Ba2 Ge2 O7 Zn1 (space group No. 113) | r2SCAN | net magnetic moment: 0.0 μB/atom
Al2 Mo3 Si4 (space group No. 5) | r2SCAN | net magnetic moment: 0.0 μB/atom
Cd1 Hf1 (space group No. 129) | r²SCAN+rVV10 | net magnetic moment: 0.0 μB/atom
Ag1 Na3 S2 (space group No. 167) | HSE06 | net magnetic moment: 0.0 μB/atom
Mg2 S1 Se2 Zn1 (space group No. 36) | r²SCAN+rVV10 | net magnetic moment: 0.0 μB/atom
Hf1 Mn1 Mo1 (space group No. 74) | r2SCAN | net magnetic moment: 0.0 μB/atom
N1 S1 Sc2 (space group No. 194) | r2SCAN | net magnetic moment: 0.0 μB/atom
Al1 Au1 S4 Zn2 (space group No. 121) | HSE06 | net magnetic moment: 0.0 μB/atom
Mo1 Nb2 Ti3 (space group No. 11) | r2SCAN | net magnetic moment: 0.0 μB/atom
Al2 Ga2 Sr1 (space group No. 139) | r2SCAN | net magnetic moment: 0.0 μB/atom
Li2HfN2 (space group P-3m1) | r2SCAN | net magnetic moment: 0.0 μB/atom
Be2 La2 O5 (space group No. 15) | HSE06 | net magnetic moment: 0.0 μB/atom
Dy2AlGe (space group Amm2) | r2SCAN (remark: 4f moments left out) | net magnetic moment: 0.0 μB/atom
C3 Te2 Y6 (space group No. 12) | r2SCAN | net magnetic moment: 0.1 μB/atom
C4 Mg1 Sc3 (space group No. 71) | r2SCAN | net magnetic moment: 0.0 μB/atom
O8 Ti3 Zn2 (space group No. 186) | r²SCANh | net magnetic moment: 0.0 μB/atom